DFT results

r2SCAN+rVV10 predicts that the reaction O-H* + HfCl4 → O-HfCl3* + HCl at a full inhibitor layer of (dimethylamino)trimethylsilane (bound by SiMe3(NMe2) + H* → SiC3H9* + C2H7N; 2.5 per nm²) on (101) surface of α-cristobalite SiO₂ with 4.9 single Si-OH groups per nm² (surface cell area 1.63 nm²) (remark: not checked against measurements) has an energy of the adsorbed products relative to the separated reactants of 0.29 eV and a ΔE_rxn (separated reactants → separated products) of 0.54 eV.
rev-vdW-DF2//r2SCAN+rVV10 gives the reaction Hf(NMe2)4 → C8H23HfN4* + H* (by C-H scission; Hf(NMe2)4 = tetrakis(dimethylamido)hafnium) at a full inhibitor layer of phenol (bound by phenol → C6H5O* + ½ H2; 2.7 per nm²) on bare W(110) surface (surface cell area 1.48 nm²) (remark: not checked against measurements; a product has no bond to the surface, and might desorb) an energy of the adsorbed products relative to the separated reactants of -0.14 eV.
r2SCAN+rVV10 predicts that the reaction [C2H6N]* + Ru(EtCp)(NC4H4) → EtCp* + [C2H6N]Ru(NC4H4) (Ru(EtCp)(NC4H4) = (ethylcyclopentadienyl)(pyrrolyl)ruthenium) at a full inhibitor layer of bis(dimethylamino)dimethylsilane (bound by SiMe2(NMe2)2 → SiC4H12N* + C2H6N*; 1.1 per nm²) on pristine (100) surface of TiN (surface cell area 1.78 nm²) (remark: not checked against measurements; from a constrained structure, not a true saddle) has a saddle-point energy relative to the isolated reactants of 3.10 eV.
transition-state theory on rev-vdW-DF2//r2SCAN+rVV10 gives tricarbonyl(trimethylenemethane)ruthenium adsorbed on a full inhibitor layer of 1-octanethiol (bound by OctSH → C8H17S* + ½ H2; 5.7 per nm²), less one molecule per cell, on bare Ru(0001) surface (lateral cell area 1.57 nm², under 10 Pa of gas) (remark: not checked against measurements; the reference layer relaxed to a lower form; with estimated vibrations) a log10(equilibrium coverage) of the molecularly adsorbed species at 250 °C, as a fraction of sites and with reactions neglected of -11.7.
transition-state theory on ωB97M-V//r2SCAN+rVV10 predicts that methoxo(methyl)bis(methylcyclopentadienyl)hafnium adsorbed on a full inhibitor layer of ethanol (bound by EtOH + OH* → C2H5O* + H2O; 5.9 per nm²) on non-crystalline HfO₂ with 6.7 surface OH groups per square nanometer (surface cell area 1.19 nm²) (remark: not checked against measurements; one patch of a glass that a learned potential made; with estimated vibrations) has an Arrhenius activation energy Ea,des for desorption of the intact molecule, T = 250 °C of 0.91 eV, a log10 of the rate coefficient for molecular desorption in s⁻¹ at 150 °C of 7.9, a log10 of the rate coefficient for molecular desorption in s⁻¹ at 250 °C of 10.0 and a log10 of the rate coefficient for molecular desorption in s⁻¹ at 350 °C of 11.4.
r2SCAN+rVV10 gives MoCl5 adsorbed on a full inhibitor layer of aniline (bound by aniline → C6H6N* + ½ H2; 3.9 per nm²), less one molecule per cell, on bare Cu(100) surface (surface cell area 1.01 nm²) (remark: the inhibitors move aside, over an unknown barrier) a minimum Cl(molecule)–Cu(surface) distance of 2.30 Å, a smallest separation between an Mo atom of the molecule and an N atom of an inhibitor of 2.17 Å, a Mo height of the precursor above the pristine layer's top heavy atom of -1.7 Å and a net Bader charge on the adsorbed molecule of -1.07 e.
optB88-vdW//r2SCAN+rVV10 gives the reaction MoCl5 → MoCl4* + Cl* at a full inhibitor layer of FC6H4NH2 (bound by FC6H4NH2 + OH* → C6H5NF* + H2O; 3.6 per nm²), less one molecule per cell, on non-crystalline Al₂O₃ with 7.2 surface OH groups per square nanometer (surface cell area 1.11 nm²) (remark: not checked against measurements; an unconfirmed saddle; one patch of a glass that a learned potential made; the slab has a lower form) a saddle-point energy relative to the isolated reactants of -0.43 eV, an activation barrier from the adsorbed state of 0.79 eV and a transition-state destabilization by the inhibitor (positive if raised), inhibited minus uninhibited surface at their respective best sites of 1.15 eV.